First-principles data

At the TASK level, Cu3AlIn2Se6 (C2) shows a mean electron effective mass of 0.23 electron masses.